Zr3Ti3GaBiSb (P-6) by GGA-PBEsol -> density of states within about 0.4 eV of the Fermi energy 0.602 states/eV per atom, excess enthalpy over a mechanical mixture of P-62m Zr3Ti3GaSb2 and P-62m Zr3Ti3GaBi2 1.614 meV per atom
HfMoZrSnSe8 (P-1) by rev-vdW-DF2 -> density of states within about 0.4 eV of the Fermi energy 0.457 states/eV per atom, excess enthalpy over a mechanical mixture of C2/m HfMoSn2Se8 and C2/m HfMoZr2Se8 13.06 meV per atom